{"formula": "bare Ag(111)", "case": "ordered monolayer of the phosphonic acid C6H6F9O3P (R-PO(OH)2 → RPO3H* + ½ H2, R = 1H,1H,2H,2H-perfluorohexyl), 3.47 molecules per nm², 1 per cell", "xc": "rev-vdW-DF2", "remark": "this kind of calculation missed its lab check; such changes were mostly too negative", "WF shift vs. uncoated substrate [eV]": 1.17}